Computed values

According to AM05, ZnHfN<sub>2</sub> (R-3m, rhombohedral) (remark: doubtful) has a CBM effective mass of 0.48 m0.

According to r2SCAN meta-GGA, Ba<sub>2</sub>LaTaO<sub>6</sub> (C2/m, monoclinic) has an E<sub>form</sub> of -3.38 eV per atom.

At the r2SCAN meta-GGA level, ScZrGe (P4/nmm) shows a cell parameter a of 4.070 Å, a c lattice constant of 7.552 Å, a ρ of 5.542 g cm⁻³ and a mean distance to the closest neighbouring atom of 2.835 Å.

According to OFR2, ZrMoGe<sub>4</sub> (Cmmm, orthorhombic) has an electronic DOS in a window of about ±0.2 eV centered on the Fermi energy of 0.385 states/eV per atom.

According to TPSS, Ta<sub>2</sub>VMo (Fm-3m, cubic) has an electronic DOS in a window of about ±0.2 eV centered on the Fermi energy of 1.275 states/eV per atom and an average Fermi velocity of 4.915 10⁵ m/s.

At the HSE06 hybrid DFT level, LaInSi (P6<sub>3</sub>/mmc, hexagonal) (remark: without LO-TO splitting) shows a top zone-centre optical mode of 320 1/cm.

According to r2SCAN meta-GGA, Mn<sub>2</sub>FePd (Pmm2, orthorhombic) (at a pressure of 4 GPa) (remark: doubtful: the cells may be in different spin or electronic states, so their differences needn't come from the stated change) has a cell parameter a of 2.741 Å, a b-axis lattice constant of 4.452 Å, a c lattice constant of 4.631 Å, a ρ of 7.996 g cm⁻³, a mean distance to the closest neighbouring atom of 2.631 Å and a mean distance d<sub>avg</sub> of the 12 nearest atoms from the Pd site of 2.724 Å.

According to DFT (PBEsol), SrPdP (P6<sub>3</sub>/mmc, hexagonal) has an electronic DOS in a window of about ±0.2 eV centered on the Fermi energy of 0.600 states/eV per atom, a Voigt–Reuss–Hill shear modulus of 34.75 GPa, an isotropic Young's modulus in the Voigt–Reuss–Hill (VRH) scheme of 91.46 GPa, an elastic modulus C<sub>11</sub> of 159.2 GPa, an elastic modulus C<sub>12</sub> of 98.40 GPa and an elastic modulus C<sub>13</sub> of 41.20 GPa.

According to r2SCAN meta-GGA, MoSi2-type Zr<sub>2</sub>Pd (I4/mmm, tetragonal) (remark: without LO-TO splitting) has a top zone-centre optical mode of 231 1/cm.

According to TPSS, CuAl<sub>2</sub>Se<sub>3</sub>Cl (Cm, monoclinic) has a calculated smallest direct gap of 1.507 eV.

According to DFT-LDA, GePb<sub>2</sub>Te<sub>3</sub> (P-3m1, trigonal) has a CBM effective mass of 0.11 m0.

At the r2SCAN meta-GGA level, FrInSe<sub>2</sub> (R-3m, rhombohedral) shows a CBM effective mass of 0.14 m0.